rev-vdW-DF2//r²SCAN+rVV10 predicts that the reaction HfCp(NMe2)3 → Hf(C5H5)(NMe2)2* + NMe2* (HfCp(NMe2)3 = (cyclopentadienyl)tris(dimethylamido)hafnium) at a full inhibitor layer of 3-hexyne (bound by hexyne → C6H9* + ½ H2; 2.7 per nm²), less one molecule per cell, on clean (111) surface of copper (slab cell with a surface area of 1.48 nm²) (remark: not checked against measurements; an unconfirmed saddle; the inhibitors move aside, over an unknown barrier) has an E_TS relative to the separated reactants of 1.29 eV, an activation energy E_a referenced to the adsorbed state of 2.14 eV and a ΔE_TS, inhibited minus uninhibited surface, each at its best site of 1.49 eV.
r²SCAN+rVV10 predicts that the reaction Al-O + H2O → Al-OH + H-O of one molecule with one Al-O bond in amorphous Al2SiO5 (at one 1.87 Å bond picked as typical, with the attacked Al bonded to 5 O, and the leaving O to 4 Al at angles of 84°, 123° and 138° to the bond) (remark: barely checked against measurements; a learned potential made the glass; probably about 0.2 eV too low, to judge by coupled cluster on molecules; the search is unsure in glasses with a metal; the highest of 2 saddles) has an energy of the activated complex relative to the free gas and the bare glass of 1.66 eV.